Computed values

compound, space group, system, functional, remark, highest Γ-point phonon frequency [1/cm]
Cu5Si (pentacopper silicide), P-62m, -2% uniaxial strain along [11-20], DFT-PBEsol, without LO-TO splitting, 296
Al-Pd-Ga compound AlPdGa, P-6m2, -, hybrid DFT (HSE06), without LO-TO splitting, 225
Cd3PCl3, Pm, -, DFT (r2SCAN), without LO-TO splitting, 358
AlSe (aluminum monoselenide), Fm-3m, -, PET-MAD-S 1.6 (machine-learned potential), without LO-TO splitting, 133